Simulation summary

## tetragonal BaRh4Sn6 in No. 121
HSE06 results
remark: doubtful: it includes the strain energy of another functional's geometry
heat of formation: -0.7 eV atom⁻¹

## MgTiCuIn, film with its surfaces parallel to the (110) planes, ~11 Å thick
N12 results
DOS within ~0.2 eV of EF: 0.992 states/eV per atom

## triclinic Mo2V2S7Se in No. 1, antimony atom occupying a sulfur lattice site (Sb_S) (site 1 of 7), 1-in-14 replacement
r2SCAN+D3(BJ) results
DOS within ~0.4 eV of EF: 0.501 states/eV per atom

## rhombohedral Hf6NbC7 in No. 166, neutral hafnium vacancy (V_Hf) (site 1 of 3), 42-atom cell, chemical potentials of the pure elements
PET-OMat-S (machine-learned potential) results
defect formation energy: 7.8 eV